Simulation summary

IrO₃ in Pnna, no. 52; r²SCAN; crystallographic density D_x 7.75 g/cm3; formation energy with respect to competing phases 154 meV per atom; crystal binding energy relative to isolated atoms 4.48 eV/atom
BaTiN₂ in P4/nmm, no. 129; r²SCAN; crystallographic density D_x 5.54 g/cm3; crystal binding energy relative to isolated atoms 5.59 eV/atom
Sn₇Nb₁₂O₄₄ in P1̄, no. 2; r²SCAN; crystallographic density D_x 5.72 g/cm3; formation energy with respect to competing phases 28 meV per atom; crystal binding energy relative to isolated atoms 6.09 eV/atom
Ca2SnSe3 in C2/m; r²SCAN; crystallographic density D_x 4.49 g/cm3; formation energy with respect to competing phases 50 meV per atom; crystal binding energy relative to isolated atoms 4.15 eV/atom